Calculations on a shorted capacitor of polar (Pca21) Hf0.5Zr0.5O2 (111) between Rh(111) electrodes (6 cation planes thick, ordered alloy, fcc Rh strained to fit the film, abrupt single-domain model, polarization counted from cubic fluorite, with 1/2 O removed and 1/2 F added for each outermost cation at its top interface, polarized away from the top interface, planes counted from the interface that the polarization points away from) with r2SCAN+rVV10 (remark: not checked against measurements) yield a polar cation–anion offset (out of plane, cation plane no. 2) of 0.18 angstrom, a polar cation–anion offset (out of plane, cation plane no. 3) of 0.19 angstrom, a polar cation–anion offset (out of plane, cation plane no. 4) of 0.19 angstrom, a polar cation–anion offset (out of plane, cation plane no. 5) of 0.18 angstrom and a polar cation–anion offset (out of plane, cation plane no. 6) of 0.24 angstrom.
With r2SCAN+rVV10, we obtain for a polar orthorhombic Hf$_{0.5}$Zr$_{0.5}$O$_2$(001) thin film (space group Pca2_1) with nickel (001) top and bottom electrodes shorted together (6 cation planes thick, ordered alloy, fcc Ni strained to fit the film, abrupt single-domain model, polarization counted from cubic fluorite, planes counted from the interface that the polarization points away from) (remark: not checked against measurements) a polar cation–anion offset (out of plane, cation plane no. 2) of 0.31 angstrom, a polar cation–anion offset (out of plane, cation plane no. 3) of 0.32 angstrom, a polar cation–anion offset (out of plane, cation plane no. 4) of 0.33 angstrom and a polar cation–anion offset (out of plane, cation plane no. 5) of 0.35 angstrom.
Calculations on a shorted FeCAP made of (001)-oriented Pca21 Hf$_{0.5}$Zr$_{0.5}$O$_2$ and (111)-oriented, nitrogen-terminated ZrN electrodes (8 cation planes thick, ordered alloy, rock-salt ZrN strained to fit the film, abrupt single-domain model, polarization counted from cubic fluorite, planes counted from the interface that the polarization points away from) with r2SCAN+rVV10 (remark: not checked against measurements; the electrode is strained by up to 6.7%; an electrode reconstructed) yield a polar cation–anion offset (out of plane, cation plane no. 2) of 0.35 angstrom, a polar cation–anion offset (out of plane, cation plane no. 3) of 0.35 angstrom, a polar cation–anion offset (out of plane, cation plane no. 4) of 0.31 angstrom, a polar cation–anion offset (out of plane, cation plane no. 5) of 0.32 angstrom, a polar cation–anion offset (out of plane, cation plane no. 6) of 0.31 angstrom and a polar cation–anion offset (out of plane, cation plane no. 7) of 0.33 angstrom.